{"formula": "TiFeSb (110)", "sg": "F-43m, #216", "case": "top layer TiFeSb, then TiFeSb", "xc": "r2SCAN", "direction-averaged surface stress (tensile positive) [N/m]": 0.9}
{"formula": "low quartz (silicon(IV) oxide)", "case": "complex of a C-for-Si substitution and a Cu interstitial defect", "xc": "PBE0", "remark": "the host may rearrange around C_Si–Cu_i(-1); C_Si–Cu_i(-2) can rearrange into a lower defect; the host may rearrange around C_Si–Cu_i(-2); some electrons of C_Si–Cu_i(-2) may be the host's own; C_Si–Cu_i can rearrange into a lower defect", "charge-state transition level (-1/-2) referenced to the VBM [eV]": 7.96}
{"formula": "TiTe5", "sg": "Cmcm", "case": "(010) surface, ending in 2 Te over Te", "xc": "r2SCAN+rVV10", "outward displacement of the outermost Te atoms relative to the slab centre [Å]": 0.01}
{"formula": "Ba2MgBiSb", "sg": "Cmc21, #36", "case": "La-for-Ba substitution, 4a site at (0, 0.03, 0)", "xc": "r2SCAN+rVV10 with HSE06 band edges", "remark": "further charges may be stable", "charge-state transition level (+1/0) referenced to the VBM [eV]": 1.18, "charge-state transition level (+1/0) under the CBM [eV]": 0.02}
{"formula": "Ba2Ti6O13 (001)", "sg": "C2/m, #12", "case": "top layer Ba (out of BaTi), then O, from the bulk band edges", "xc": "HSE06", "CBM depth below vacuum [eV]": 1.20}
{"formula": "monoclinic zirconium(IV) oxide", "sg": "P21/c, #14", "case": "complex of a Cl-for-O substitution and a Si-for-Zr substitution", "xc": "HSE06", "remark": "Cl_O–Si_Zr(+5) can rearrange into a lower defect; Cl_O–Si_Zr(+5) may not be converged; the host may rearrange around Cl_O–Si_Zr(+5)", "metastable charge-state transition level (+5/+4) referenced to the VBM [eV]": 0.30, "metastable charge-state transition level (+5/+4) under the CBM [eV]": 4.91}
{"formula": "TiGeTe6 (40-1)", "sg": "C2/m, #12", "case": "top layer Te, then a half layer of Te, Te, a half layer of Te and Te, from the bulk band edges", "xc": "r2SCAN+rVV10", "ionization energy [eV]": 4.91}
{"formula": "InGaAs (24.4% In)", "sg": "F-43m, #216", "case": "randomly mixed alloy", "xc": "r2SCAN+rVV10", "volume [Å³ per atom]": 23.8}